crystal & space group & theory & calculated Eg^SOC [eV] \\
\hline
monoclinic Sr2NpHfO6 & C2/m, monoclinic & DFT (r2SCAN) & 1.71 \\